Compound	Space group	Method	Result
Ni4AuIn	F-43m	r2SCAN+SOC	orbital moment of Ni for a-axis magnetisation 0.038 μ_B
Sr2Ag3Zn5	P-4m2	r²SCAN	unscreened Drude plasma energy 5.13 eV; minimum unscreened plasma energy over polarizations 4.22 eV; energy of the lowest plasmon mode 9.29 eV; plasmonic figure of merit −ε′/ε″ at 633 nm 1.5; solar absorptance at zero transmittance 23 %; light transmittance τ_v of a 10 nm layer 34 %